When an interstitial Ni atom (Ni$_{i}$) in monoclinic HfO$_2$ (space group #14) (charge -1, spin 1/2, about C1 symmetry, nucleus: Ni with 3 O at 1.94 to 2.14 Å and 5 Hf at 2.56 to 2.71 Å, part of the defect and with the most spin) is calculated with r²SCAN on HSE06 geometries (remark: this charge is never the stable one), the net unpaired spin inside the atomic Voronoi polyhedron is 0.517 electrons.

When Si-site Fe (Fe$_{Si}$) in 4H-SiC (4H polytype, charge -2, spin 2, on the hexagonal site of Si, about Cs symmetry, nucleus: Si with 4 C at 1.82 to 1.91 Å, 3.07 Å from the atom with the most spin, mean of 2 alike, the lower in isotropic coupling's size of 2 such) is calculated with DD-PBE0 on HSE06 geometries (remark: sensitive to the k-mesh), the net unpaired spin inside the atomic Voronoi polyhedron is 0.017 electrons.

We ran HSE06 on substitutional Sc (Sc$_{Si}$) in c-Si (charge 0, spin 1/2, about Cs symmetry, nucleus: Si with 4 Si at 2.35 to 2.36 Å, 7.19 Å from the atom with the most spin) (remark: sensitive to the k-mesh) and found that its net unpaired spin inside the atomic Voronoi polyhedron is 0.009 electrons and its l = 1 component of the spin population in the atom's PAW sphere is 0.003 electrons.

When Si-site Cr (Cr$_{Si}$) in beta-Si$_3$N$_4$ (space group #176) (charge 0, spin 1, about Cs symmetry, nucleus: Cr with 4 N at 1.79 to 1.84 Å, part of the defect and with the most spin) is calculated with DD-PBE0 on HSE06 geometries, the net unpaired spin inside the atomic Voronoi polyhedron is 1.912 electrons.